Calculated properties

Task: estimate the r²SCAN result for tetragonal Pd$_6$CuAl$_2$ (P4$_2$/mnm).
Answer: free-carrier plasma frequency 5.32 eV, rms band velocity at the Fermi level 6.33 ×10⁵ m/s, product of electrical resistivity ρ and carrier mean free path λ 11.7 ×10⁻¹⁶ Ω m², ω$_p$,min 5.14 eV, largest principal value of ω$_p$ 5.40 eV and ρλ along the most favorable axis 11.5 ×10⁻¹⁶ Ω m²

Q: What does r2SCAN+rVV10 give for rhombohedral AgSbS$_3$ (R$\bar{3}$)?
A: The shear modulus is 18.5 GPa, the tensile modulus is 49.1 GPa, the Poisson's ratio ν is 0.32, the mass per unit volume is 4.95 g/cm3, the hydrostatic bulk modulus is 36.0 GPa and the elastic anisotropy (universal index) is 7.5.

Q: What does r²SCAN give for orthorhombic Sr$_3$In$_2$Si$_2$ (Immm)?
A: The zz component of the In electric-field-gradient tensor in its principal axis system is 3.82 ×10²¹ V/m², the EFG asymmetry (In) is 0.25, the magnitude of the In quadrupole coupling constant is 71.2 MHz, the max. NQR freq. (In) is 11.8 MHz, the zz component of the Si electric-field-gradient tensor in its principal axis system is -1.59 ×10²¹ V/m² and the EFG asymmetry (Si) is 0.35.

Task: estimate the r²SCAN result for rhombohedral LaMgPdCu (R3m).
Answer: shear modulus 25.3 GPa, tensile modulus 67.3 GPa, Poisson's ratio ν 0.33, mass per unit volume 6.43 g/cm3, hydrostatic bulk modulus 65.0 GPa and elastic anisotropy (universal index) 0.14